Computed values

1. HfZrO₄ [Pc], interstitial hydrogen (Hᵢ), polar orthorhombic phase, Hf and Zr in alternate (001) planes, charge 0, spin 1/2, about C1 symmetry, nucleus: Zr with 7 O at 2.05 to 2.25 Å, 3.53 Å from the atom with the most spin: PBEsol on HSE06 geometries (remark: hardly checked against measurements for such a metal; this charge is never the stable one; much of the isotropic part may be the PAW potential's error; the isotropic part is numerically unsure by about 3 MHz; the orbital term is left out, and may be large; the isotropic part lacks core polarization) ⁹¹Zr Fermi contact term A_iso -12.4 MHz
2. HfO₂(1̄11) (monoclinic, clean surface), ordered monolayer of the thiol C11H22S (R-SH → RS* + H*, R = undec-10-enyl, H* on a surface anion), 2.29 × 10¹⁴ molecules/cm², 1 per cell: rev-vdW-DF2 (remark: not checked against measurements) ΔE_rxn per molecule (vs uncoated surface + gas, negative if favourable) -2.38 eV, area-normalised energy of reaction between the uncoated substrate and the vapour (negative when exothermic) -5.5 eV/nm²
3. reaction CCCHO* + O* → CCCO* + OH* on the Cu(111) surface: rev-vdW-DF2 C-H bond length in the transition state (breaking bond) 1.35 Å, dTS(H-O), forming bond 1.27 Å, abs(ν_imag) at the TS, rigid slab 1311 cm⁻¹, net QTAIM charge on the adsorbate in the transition state -1.31 e, zero-point energy correction to the forward activation energy -0.15 eV
4. C [Fd-3m], interstitial Si, charge -1, 1 unpaired electron: DFT-PBEsol (remark: from a small supercell, whose images affect the defect strongly) on-site spring constant k_min of silicon in the most compliant direction 44.0 eV/Å², on-site force constant of Si along the intermediate principal axis 45.8 eV/Å², on-site force constant of Si along the stiffest direction 69.1 eV/Å²
5. Ta_4 on unpassivated Si(100) p(2×2) (buckled-dimer reconstruction), most favorable adsorption geometry found, cluster unreacted with the surface: DFT-PBEsol (remark: the same calculation in r2SCAN+rVV10 missed its lab check; an atom lies within the surface; rests on an intact structure that is metastable against reacting with the surface; the flat form isn't level) fragmentation energy into adsorbed clusters of 2 and 2 atoms 2.85 eV
6. ferroelectric t-KNbO₃(001) (P4mm) between (001)-oriented platinum plates with no voltage across them, 17 cation planes thick, ending in NbO2, fcc Pt strained to fit the film, abrupt single-domain model, planes counted from the interface that the polarization points away from: r²SCAN+rVV10 (remark: not checked against measurements) out-of-plane polar offset Δz(cation–anion) at cation plane 7 0.13 Å, out-of-plane polar offset Δz(cation–anion) at cation plane 8 0.08 Å, out-of-plane polar offset Δz(cation–anion) at cation plane 9 0.13 Å, out-of-plane polar offset Δz(cation–anion) at cation plane 10 0.07 Å, out-of-plane polar offset Δz(cation–anion) at cation plane 11 0.12 Å, out-of-plane polar offset Δz(cation–anion) at cation plane 12 0.07 Å
7. Ta₂N [P3̄1m], vacancy-mediated migration of silicon, occupying the Ta lattice site, associated with a missing Ta atom: optB86b-vdW on r²SCAN geometries (remark: not checked against measurements) solute–vacancy binding energy (positive = attractive) 1.09 eV
8. Cl-decorated O vacancy near the interface of amorphous SiO₂ on amorphous InGaZnO₄ (interface model 2), 0.4 Å deep in a-SiO₂, measured from interface 1: HISS (remark: one site in one model; includes a wider rearrangement of the stack; not checked against measurements) binding energy with respect to atomic Cl (positive = exothermic binding), q = +1 → +1 4.53 eV, binding energy of Cl relative to a free Cl atom (positive if bound), Fermi level at the VBM of amorphous InGaZnO₄ 2.28 eV, energy required to remove the Cl atom to a free atom, with the Fermi level at midgap of amorphous InGaZnO₄ 4.05 eV, binding energy Eb referenced to an isolated Cl atom, positive for a bound state, for the Fermi level at the conduction band minimum of amorphous InGaZnO₄ 2.94 eV
9. a-InGaZnO₄ at a low density of 5.24 g/cm³, In atom (with a share of the trapped electrons; neighbours O at 2.29, 2.41 and 2.50 Å; nearest metal Zn at 3.04 Å; 2.51 Å from the defect) at interstitial H (charge -1; as a hydroxyl; nearest metals In at 2.5 Å, In at 2.7 Å, Zn at 2.8 Å, In at 2.8 Å and In at 3.1 Å): HSE06 ΔSCF on r²SCAN geometries (remark: not checked against measurements; a learned potential made the glass; metals trap two of the electrons, and in HSE06 such forms are almost never as stable as charge +1; includes a lasting rearrangement of the glass; without the cell's charged background, about 0.2 eV higher per unit of positive charge) In 3d core-level shift (CLS) from the mean In binding energy in the pristine film -0.39 eV
10. bare Mo(110) slab, NH3 adsorbed, cell footprint 1.12 nm²: optB88-vdW//r²SCAN+rVV10 (remark: not checked against measurements) E_ads of the molecule (negative = bound) -1.12 eV
11. 180° wall between polar domains on the (213̄0) plane of wurtzite CdS, kinked IDB*, kink spacing 2½ cells, migrating by kink motion, +3% biaxial strain perpendicular to the polar axis: r²SCAN+rVV10 (remark: not checked against measurements; small changes of the gap are unreliable) calculated band gap (of a single domain, on the supercell's k-mesh) 1.5 eV, calculated band gap (with the walls, on the supercell's k-mesh) 1.5 eV, E_VBM − E_VBM(single domain) 0.01 eV, CBO relative to a single domain 0.01 eV
12. reactant complex (RC) for the ligand-exchange reaction InCl₃ + Al(C₂H₅)₃ → In(C₂H₅)Cl₂ + Al(C₂H₅)₂Cl in the gas phase, spin-zero state: r²SCAN-D4//ωB97X-D3(BJ) (remark: not checked against measurements) enthalpy relative to the separated reactants at 298 K -60.5 kJ/mol
13. the reaction OH* → H* + O* on Si-terminated Mo3Si(110): RPBE//rev-vdW-DF2 (remark: not checked against measurements) reaction energy for separately adsorbed reactants and products 0.34 eV
14. initially bare NiAl(110), after adsorbing 26.0 H per nm², 0.92 nm² cell: r²SCAN+rVV10 (remark: a rebuilt layer, which a real surface needn't reach) mean Bader charge (added H bonded to 1 Al and 1 Ni) -0.53 e, mean H-Al bond length (added H bonded to 1 Al and 1 Ni) 1.784 Å, mean H-Ni bond length (added H bonded to 1 Al and 1 Ni) 1.559 Å
15. surface-bound SiF₄ on (101̄1)-oriented hexagonal MoSi₂ with silicon termination: RPBE//rev-vdW-DF2 (remark: the same calculation in rev-vdW-DF2 missed its lab check) E_ads (negative if bound) 0.08 eV, ΔE_form with HF, SiH₄ and H₂ gases as the energy reference -4.55 eV
16. Rh(hfac)(CO) adsorbed on Rh(211), hfac: hexafluoroacetylacetonate: rev-vdW-DF2 intramolecular Rh–O bond length of the adsorbed species 2.12 Å, longest C-F bond length in the adsorbate 1.36 Å